C15 LaRh2
functional: r²SCAN
⟨V_Bader⟩(La): 19.5 Å^3
⟨V_Bader⟩(Rh): 18.3 Å^3